First-principles data

| Formula | System | Method | Remark | N↑ − N↓ summed over all Nb atoms [electrons] | N↑ − N↓ summed over all O atoms [electrons] | N↑ − N↓ summed over all Sc atoms [electrons] | N↑ − N↓ summed over all Zr atoms [electrons] |
|---|---|---|---|---|---|---|---|
| monoclinic ZrO2 | nearest-neighbor Nb_Zr–Sc_Zr pair, +1 charge state, S = 1/2, symmetry close to C1 | r2SCAN on HSE06 geometries | a lower, rearranged state exists | 0.00 | 1.05 | -0.01 | -0.04 |